Computed values

| Crystal | Symmetry | Case | Theory | Remark | Result | observed |
|---|---|---|---|---|---|---|
| amorphous InGaZnO4 with one O atom replaced by Cl | - | n-type limit (EF at the CBM), references ½Cl2 and ½O2 | HSE06 | a learned potential made the glass; not checked against measurements; some of its traps are shallow in r2SCAN, and may ionise in a larger cell | standard deviation over sites of the formation energy (charge -1) 0.65 eV | - |
| Sb–Os pair (neutral atoms, isolated) | - | different orbitals for different spins, lowest state found | scalar-relativistic r2SCAN | - | net number of unpaired spins (1.8 Å apart) 1; net number of unpaired spins (2 Å apart) 1 | - |
| Hf0.5Zr0.5O2:(Sc,Nb) in the polar Pca2₁ phase, on 12.5% and 12.5% of cation sites respectively | - | all stresses relaxed to zero, one SQS model Hf12Zr12Sc4Nb4O64, homogeneous (not domain-wall) switching with polar and spacer layers swapped | r2SCAN+rVV10 | this method missed its lab check; another path to the same state is lower; real films switch at far lower fields | intrinsic coercive field from the path's steepest slope (forward) 13.2 MV/cm; intrinsic coercive field from the path's steepest slope (backward) 13.5 MV/cm | - |
| HfO2 with the monoclinic P21/c structure, B acceptors on 12.5% of the cation sublattice, O-site vacancies (3.12%) providing charge compensation | - | cell and ions relaxed to zero stress, single Hf28B4O62 SQS cell | PBEsol | not checked against measurements | shortest edge of the pseudocubic cell 5.109 Å; middle edge of the pseudocubic cell 5.132 Å; longest edge of the pseudocubic cell 5.265 Å | - |
| bixbyite indium(III) oxide | - | N replacing O paired with a H interstitial defect, defect charge 0, C1 point symmetry | HSE06 at r2SCAN's lattice | - | distance H···O (to the nearest acceptor that the defect's H faces) 2.001 Å; bond length N-H (at the defect) 1.024 Å | - |
| first transition state in the aqueous cleavage of the Zn-O bond of Zn(OH)(H2O)2-OZn(OH)(H2O)2 (a cluster model of an oxide of In, Ga, Zn or Sn, such as IGZO or ITO) by HF with H3O⁺ | - | 3 further explicit waters, etchant at 1 mol/L, its parts already together, a path on which the metal first binds the new group; at this point: Zn-F forms | B3LYP-D4/C-PCM | - | Zn-O distance (bond to the leaving group) 1.950 Å; magnitude of the imaginary frequency 116 cm-1; Zn-F distance (forming bond) 2.559 Å; angle between the forming bond and the bond to the leaving group 89 degrees | - |
| dissociation of adsorbed CH2CCHCCH into adsorbed CHCCHCCH and an adsorbed H atom on Si-terminated PtSi(011) (axes b < a < c) | - | - | rev-vdW-DF2 | - | C-H distance in the transition state (breaking bond) 1.60 Å; magnitude of the transition state's imaginary frequency (rigid slab) 871 cm-1; net Bader charge on the adsorbate in the transition state -1.71 e; zero-point correction to the forward barrier -0.19 eV | - |
| Ni2Ga3 | P-3m1 | (11-20) top surface, current in that plane and perpendicular to [0001], single crystal with fully diffuse surfaces | r2SCAN + a Boltzmann size-effect model | not checked against measurements; its bulk resistivity comes from a calculation that missed its lab check | square-wire resistivity at 295 K (5 nm wide) 25.8 μΩ cm; square-wire resistivity at 295 K (10 nm wide) 16.0 μΩ cm; square-wire resistivity at 295 K (20 nm wide) 11.0 μΩ cm | - |
| HfO2:(Sc,W) in the polar Pca2₁ phase, on 6.25% and 3.12% of cation sites respectively | - | fully relaxed, one Hf29Sc2WO64 special quasirandom structure (SQS), single-domain, x_1 along the long axis and x_3 along P, with P referenced to fluorite | LDA | not checked against measurements | piezoelectric constant e33 -1.49 C/m²; piezoelectric constant e31 -1.45 C/m²; piezoelectric constant e32 -1.41 C/m²; piezoelectric constant e15 -0.20 C/m²; piezoelectric constant e24 0.71 C/m² | - |
| free-standing (101) slab of polar orthorhombic (Pca21) ZrO2 with 8 cation layers | - | [001] polar axis, 1×2 in-plane cell, 3 F⁻ per 74 Å² cell added to the positive side, each paired with one F replacing O on the negative side | r2SCAN+rVV10 | not checked against measurements; the k-mesh can miss a band edge | ionisation energy (polarization's positive face) 7.46 eV; ionisation energy (polarization's negative face) 6.28 eV; electron affinity (polarization's positive face) 4.02 eV; electron affinity (polarization's negative face) 2.84 eV; computed band gap (counting any surface states) 3.44 eV | - |
| bare molybdenum(110) | - | H2O adsorbed on a full inhibitor layer of acetylacetone (enol) (bound by Hacac → C5H7O2* + ½ H2; 3.3 per nm²), 1.54 nm² supercell, gas pressure 10 Pa | transition-state theory on optB88-vdW//r2SCAN+rVV10 | r2SCAN+rVV10 missed its lab check on layers' densities and losses; includes a rearrangement of the surface; the reference surface relaxed to a lower form | log10 of the equilibrium fractional coverage by the intact molecule, ignoring reactions (250 °C) -11.1 | - |
| quartz (silica) | #154 | Nb replacing Si, total magnetization (μB): 2 for q = -1, 1 for q = -2 | HISS | such values missed their lab check | vertical photoionization energy (electron release from charge -2) 4.59 eV; vertical emission energy if radiative (hole capture at charge -2) 4.39 eV | - |
| Si–Re pair (neutral atoms, isolated) | - | most stable electronic state found | scalar-relativistic r2SCAN | - | highest occupied orbital energy (0.6 Å apart) -4.57 eV; highest occupied orbital energy (0.7 Å apart) -4.38 eV; highest occupied orbital energy (0.8 Å apart) -4.27 eV; highest occupied orbital energy (0.9 Å apart) -4.31 eV; highest occupied orbital energy (1 Å apart) -4.42 eV; highest occupied orbital energy (1.1 Å apart) -4.18 eV | - |
| the reaction TaF2* → TaF* + F* on Al-terminated Al3Ta(110) | - | - | rev-vdW-DF2 | this method missed its lab check; DFT didn't follow the whole path | activation barrier from the adsorbed reactant 0.65 eV | - |
| gas-phase dissociation NMe2Pr → CH3NCH2CH2CH3 + CH3 | - | parent molecule: N,N-dimethylpropylamine | PBE0-D3(BJ)//ωB97X-D3(BJ) | not checked against measurements | bond dissociation energy at 0 K 3.12 eV | - |
| monoclinic HfO2 | P21/c | interstitial C, net spin 0 μB at charge 0 and 1 μB at charge -1, in a metastable form at charge -1 | r2SCAN | a lower electronic state was found; one charge is never the lowest (negative U); such values missed their lab check | relaxation energy (charge 0, from the geometry of charge -1) 1.82 eV; Huang Rhys factor (charge 0, from the geometry of charge -1) 56; effective phonon energy (charge 0, along the 0/-1 configuration coordinate) 29 meV; effective phonon energy (charge -1, along the 0/-1 configuration coordinate) 26 meV | - |
| SiGe (F-43m) at a substitutional B doping level of 7.3×10²⁰ cm⁻³ (Si-site dopant fraction x = 3.12%) | - | non-SOC calculation, ordered alloy host at its undoped r2SCAN lattice constants, periodic neutral impurity array | LAK on r2SCAN geometries | not checked against measurements | energy of the conduction valley at L relative to the band edge (undoped host) 0.451 eV; change on doping in the energy of the conduction valley at L relative to the band edge -0.028 eV | - |
| reaction SiBr* → Br* + Si* on Si/Ti-terminated C54-TiSi2(131) (axes a < b < c) | - | - | harmonic transition-state theory on RPBE//rev-vdW-DF2 | - | log10 of the forward rate constant in s⁻¹ (200 °C) 11.4; log10 of the forward rate constant in s⁻¹ (300 °C) 11.6; log10 of the forward rate constant in s⁻¹ (400 °C) 11.8; log10 of the backward rate constant in s⁻¹ (300 °C, per site at unit coverages) -1.3 | - |
| sublimation 1/2 Ga2(OtBu)2(Me)2Cl2(s) → GaC5ClH12O(g) | - | molecular crystal, space group P21/c, Z = 2 in the primitive cell | r2SCAN+rVV10//rev-vdW-DF2 | the same calculation in rev-vdW-DF2 missed its lab check on differences between like compounds | static sublimation energy (no vibrations) 168.5 kJ/mol; sublimation enthalpy at 298 K (estimated as the static energy minus 2RT) 163.6 kJ/mol | - |
| the second transition state in the aqueous cleavage of the Si-H bond of Si(OSiH3)(SiH3)(OH)-H (a cluster model of silicon with oxygen) by F⁻ | - | 3 further explicit waters, etchant at 1 mol/L, associative path; at this point: Si-H breaks and 2 H transfers | B3LYP-D4/C-PCM | - | Si-H distance (bond to the leaving group) 2.239 Å; magnitude of the imaginary frequency 1226 cm-1 | - |
| gaseous ZrCl2 | - | name: zirconium dichloride | ωB97M-V//ωB97X-D3(BJ) | - | Zr 5s share of the extra electron's orbital in the relaxed anion 64 %; Zr 4d share of the extra electron's orbital in the relaxed anion 34 %; root-mean-square radius of the extra electron's orbital in the relaxed anion 2.2 Å | - |
| amorphous phase of In-Ga-Zn-O with 1:1:2 cation stoichiometry | - | O atom (bonded to 1 In, 1 Ga and 1 Zn at 1.81 to 2.16 Å), defect-free, melt-quenched sample 1 | HSE06 on r2SCAN geometries | such values missed their lab check; a learned potential made the glass | quadrupole coupling C_Q of ¹⁷O 4.93 MHz | - |
| IrAl | #221 | - | RPBE on rescaled r2SCAN geometries | not checked against measurements | bulk ballistic conductance per area at 300 K (along [110]) 0.321 ×10¹⁵ S/m² | - |
| hafnium silicon telluride (HfSiTe) | #129 | - | r2SCAN | without dispersion, so weakly bound layers or chains may lie too far apart | lattice constant a 3.653 Å; lattice constant c 10.330 Å | a = 3.67, c = 9.73 Å |